DFT-HSE06 run on CsRbThPbS4 [P2/m, monoclinic] (remark: doubtful: it includes the strain energy of another functional's geometry) finished: energy of mixing from Rb2ThPbS4 and Cs2ThPbS4 in the P2/m structure = -5.239 meV/atom